According to r²SCAN+rVV10, a C atom (bonded to F and 2 C, and to Ga of the surface; one of 2 alike) of intact adsorbed hexafluorobutadiene on bare GaN(10-10) (coverage 1.01 per nm²) has a d_C-F of 1.36 Å, a minimum C–C bond length of 1.55 Å, a length of the longest carbon–carbon bond of 1.58 Å, a distance from adsorbate C to the bonded surface Ga atom of 2.07 Å and a height along the surface normal, measured from the adsorbate-free slab's topmost heavy atom of 1.8 Å. At the HSE06 level, Ge_Zr-Ge_Zr in monoclinic zirconia (P21/c) (charge +1, spin 1/2, about Ci symmetry, nucleus: Zr with 7 O at 2.01 to 2.31 Å, 2.26 Å from the atom with the most spin, mean of 2 alike) shows a C_Q(⁹¹Zr) of -35.3 MHz, a η_Q of 0.22, a Voronoi spin population of the atom of -0.002 electrons, a site-projected net spin of s character (PAW sphere) of -0.001 electrons and a d-orbital spin population in the atom's PAW sphere of -0.003 electrons. According to HSE06, V_B-Si_B in c-boron nitride (charge 0, spin 1, about Cs symmetry, nucleus: Si with 4 N at 1.62 to 1.72 Å, part of the defect, 4.0 Å from the atom with the most spin) has a Voronoi spin population of the atom of 0.003 electrons, a N_p↑ − N_p↓ in the atom's PAW sphere of 0.001 electrons and a d-orbital spin population in the atom's PAW sphere of 0.002 electrons. At the rev-vdW-DF2 level, an ordered monolayer of the thiol C6H5F9S (R-SH → RS* + ½ H2, R = 1H,1H,2H,2H-perfluorohexyl) on (0001) face of bare ruthenium (coverage 2.65 molecules nm⁻², 1 per surface cell) shows a n(gauche) for the tail bonds of 0 per cell, a mean count of surface attachment bonds of 3 per molecule and a mean bond length between adsorbate S and surface Ru of 2.32 Å. At the r2SCAN level, an O atom (neighbours Ga at 1.87 Å (which has 4 O), In at 2.07 Å (5 O), In at 2.24 Å (6 O); 1.81 Å from the defect) at an O vacancy (charge +2; the missing O was bonded to 2 In and 1 Ga; nearest metals Ga at 2.1 Å, In at 2.3 Å, In at 3.2 Å, In at 3.2 Å and Zn at 4.0 Å) in amorphous InGaZnO4 of low density (4.75 g/cm³) (remark: such values missed their lab check; a learned potential made the glass; includes a lasting rearrangement of the glass) shows a ¹⁷O quadrupole coupling constant (C_Q) of 6.03 MHz and an asymmetry parameter η of the electric field gradient tensor of 0.35. At the DD-r²SCAN level, substitutional Tc on the Ga site in GaAs (total spin moment of 1 μB in the +1 charge state and 0 μB in the 0 charge state) (remark: such values missed their lab check) shows an E_rel (q = +1, from the q = 0 geometry) of 0.07 eV, a Huang–Rhys S of the final charge state +1 after a vertical transition at the geometry of charge state 0 of 3.0, an effective vibrational quantum ħΩ at charge +1 along the generalized coordinate Q between charge states +1 and 0 of 20 meV, an E_rel (q = 0, from the q = +1 geometry) of 0.07 eV, a Huang–Rhys S of the final charge state 0 after a vertical transition at the geometry of charge state +1 of 3.0 and an effective vibrational quantum ħΩ at charge 0 along the generalized coordinate Q between charge states +1 and 0 of 21 meV. According to HSE06, La on Hf's site next to S on O's site in monoclinic HfO2 (P21/c) (charge 0, spin 1/2, on the O site with 3 Hf at a mean 2.08 Å, about C1 symmetry, nucleus: Hf with 6 O at 2.04 to 2.24 Å and 1 S at 2.45 Å, 2.45 Å from the atom with the most spin) (remark: this charge is never the stable one) has a Voronoi spin population of the atom of 0.010 electrons, a N_p↑ − N_p↓ in the atom's PAW sphere of 0.001 electrons and a d-orbital spin population in the atom's PAW sphere of 0.006 electrons. According to r²SCAN with semicore states, an O atom (bonded to 4 In at 2.10 to 2.31 Å) in amorphous In-Ga oxide (In:Ga = 2:1) (defect-free, quenched sample 5) (remark: such values missed their lab check; a learned potential made the glass; the sign means little, as η is near 1) has a ¹⁷O quadrupole coupling constant (C_Q) of -2.32 MHz. According to ωB97M-V/C-PCM//B3LYP-D4, the aqueous cleavage of the Si-O bond of Si(OSiH3)F2-OSiH3 (a cluster model of SiO2) by OH⁻ (no further explicit waters, etchant at 1 mol/L, associative path) (remark: this method missed its lab check; with so few waters the separated reactants lie too high, so the etchant seems too reactive) has a ΔG of the reactant complex vs. separated reactants (25 °C) of 21.4 kJ mol⁻¹, a first transition-state free energy referenced to the reactants at infinite separation (silicon–oxygen bond formation, 25 °C) of 33.8 kJ mol⁻¹, a Gibbs free energy of the intermediate (adduct) relative to the separated reactants at 25 °C of -137.0 kJ mol⁻¹, a Gibbs free energy of TS2 (Si–O bond cleavage with H transfer) relative to the separated reactants at 25 °C of -67.3 kJ mol⁻¹ and a Gibbs free energy of the product complex relative to the separated reactants at 25 °C of -97.3 kJ mol⁻¹. At the DD-PBE0 on HSE06 geometries level, Zn_Al-Si_Al in sapphire (alumina) (charge -1, spin 1/2, about C1 symmetry, nucleus: Al with 6 O at 1.84 to 1.97 Å, 3.37 Å from the atom with the most spin) (remark: this charge is never the stable one; the isotropic part lacks core polarization) shows an isotropic ²⁷Al HFCC of 16.3 MHz and a ²⁷Al dipolar hyperfine coupling b (A_∥ = a_iso + 2b) of 1.08 MHz. According to r²SCAN on PBEsol geometries, non-crystalline Ru30W45N25 (quenched from the melt) (remark: a learned potential made the glass) has a rough fraction of the site-projected N(E_F) on Ru sites of 46 %, a rough fraction of the site-projected N(E_F) on W sites of 50 % and a rough fraction of the site-projected N(E_F) on N sites of 4 %. At the HSE06 level, a vanadium-on-Ti substitution in tetragonal barium titanate (P4mm) (remark: the perfect host is probably unstable at 0 K; this charge state isn't settled) shows a shortest V–O bond length, q = -3 of 1.99 Å and a magnitude of the V displacement from its lattice site for defect charge -3 of 0.11 Å.